Computed values

compound  symmetry  theory  result
Ra3Ni3O8  P-3m1  r2SCAN+U  highest magnetic moment on any atom 1.87 Bohr magnetons; spontaneous magnetization 0.32 T; Fermi-level spin polarization magnitude 100 %; energy of the lowest non-ferromagnetic order relative to the ferromagnetic state -83.3 meV per magnetic atom
Li2BeF4  Pnma  r2SCAN+rVV10  net spin moment 0.00 μB per atom